RhNi₂Zn₃ (No. 123), Co atom occupying a Ni lattice site (Co_Ni), sublattice concentration 1/8
functional: PET-OMat-S (machine-learned potential)
ΔE_sub: 0.6 eV

HfTaAg (No. 129), Mo atom occupying a Ta lattice site (Mo_Ta), sublattice concentration 1/8
functional: optB88-vdW
remark: doubtful: it includes the strain energy of another functional's geometry
ΔE_sub: -0.3 eV

Ti₄WC₄N (No. 166), S atom occupying a N lattice site (S_N), sublattice concentration 1/4
functional: DFT-PBEsol
ΔE_sub: 2.2 eV

Bi₂InSb₃Te₉ (No. 156), Pb atom occupying a Bi lattice site (Pb_Bi) (site 1 of 2), sublattice concentration 1/6
functional: DFT (LDA)
remark: doubtful: it includes the strain energy of another functional's geometry
ΔE_sub: 0.0 eV

CaSnN₂ (No. 122), O atom occupying a N lattice site (O_N), sublattice concentration 1/16
functional: DFT (r2SCAN)
ΔE_sub: -2.0 eV

gamma-TaNO, Bi atom occupying a Ta lattice site (Bi_Ta) (next to 4 N and 2 O), sublattice concentration 1/16
functional: DFT (r2SCAN)
ΔE_sub: 7.7 eV

Y₄C₅ (No. 55), Hf atom occupying an Y lattice site (Hf_Y) (5-fold site), sublattice concentration 1/16
functional: r²SCAN+SOC
remark: doubtful: it includes the strain energy of another functional's geometry
ΔE_sub: -0.4 eV

U₂Co₂Al (No. 127), Fe atom occupying a Co lattice site (Fe_Co), sublattice concentration 1/12
functional: PET-OMat-S (machine-learned potential)
ΔE_sub: 0.1 eV

Y₂VIr₃ (No. 166), W atom occupying a vanadium lattice site (W_V), sublattice concentration 1/4
functional: DFT (LDA)
remark: doubtful: it includes the strain energy of another functional's geometry
ΔE_sub: 0.6 eV

Sr₂RuGa₆ (No. 147), Hg atom occupying a Ga lattice site (Hg_Ga), sublattice concentration 1/18
functional: DFT (r2SCAN)
ΔE_sub: 0.4 eV

Cs₂PtF₄Cl₂ (No. 139), K atom occupying a Cs lattice site (K_Cs), sublattice concentration 1/8
functional: DFT-PBEsol
ΔE_sub: 0.3 eV

Be₂Si₂P₃As (No. 5), Ge atom occupying a Si lattice site (Ge_Si), sublattice concentration 1/16
functional: hybrid DFT (HSE06)
ΔE_sub: 0.4 eV